First-principles data

| Crystal | Space group | System | Functional | Remark | Result |
|---|---|---|---|---|---|
| polar orthorhombic (Pca21) Hf0.75Zr0.25O2 with uncompensated vacancies on 6.25% of the O sites | - | stress-free, one quasi-random Hf24Zr8O60 cell | r²SCAN+rVV10 | not checked against measurements | a-axis length 5.233 Å; b-axis lattice parameter 5.027 Å; unit-cell parameter c 5.023 Å |
| bixbyite In2O3 | Ia-3 | substitutional Ag impurity at the In site, charge 0, on the In site with 6 O at 2.13 to 2.23 Å, atom: O with 1 Ag at 2.00 Å and 3 In at 2.22 to 2.25 Å, 2.0 Å from the defect | HSE06 ΔSCF on r²SCAN geometries | such values missed their lab check | ΔBE(O 1s) vs. defect-free bulk 0.30 eV |
| NH3 attack on a Ti(OH)3-OTi(OH)3 cluster representing TiO2 with Ti–O bond rupture in aqueous medium | - | 3 extra explicit H2O, [etchant] = 1 M, incoming ligand coordinates to the metal first | LC-ωPBE-D3(BJ)/SMD//B3LYP-D4 | this method missed its lab check; includes the metal's uptake of water; the metal may hold too few waters; forms with a further bridge, which can be much lower, were left out | Gibbs free energy change from the separated reactants to the product complex at 25 °C 36.3 kJ/mol |
| N dangling bond (backed by three Ga) with added H near the interface of Al2SiO5 on GaN(0001) | - | 1.2 Å from the Al2SiO5/N-face GaN(000-1) interface (interface 2), on the GaN side | HISS | one site in one model; a lower structure may be missing; not checked against measurements | energy required to remove the H atom to a free neutral atom at fixed defect charge +1 4.88 eV; energy required to remove the H atom to a free neutral atom at fixed defect charge 0 4.89 eV; binding energy of H in the p-type limit (E_F at the GaN VBM, free-atom reference, positive if bound) 5.24 eV; energy cost of removing the bound H as a free atom with E_F at mid-gap of GaN 4.89 eV; H binding energy E_b (free-atom reference, positive if bound, E_F at the GaN CBM) 2.92 eV |